DFT results

Compound  Space group  System  Functional  Remark  Lowest principal value of the elastic dipole tensor for q = -1, E_F = E_VBM (positive = expansive) [eV]  Elastic dipole P_mid (intermediate eigenvalue, positive for outward expansion of the crystal), charge -1, E_F = VBM [eV]  Largest principal elastic dipole component, q = -1, Fermi level referenced to and set at the VBM (positive sign for lattice dilation) [eV]
hafnium(IV) oxide (HfO₂)  Pca2₁  La dopant on a Hf site neighboring a Ta dopant on a Hf site (La_Hf–Ta_Hf), in its lowest form at each charge  DFT-r2SCAN  the supercell may bias an open shell's anisotropy; not checked against measurements  14.2  16.2  25.5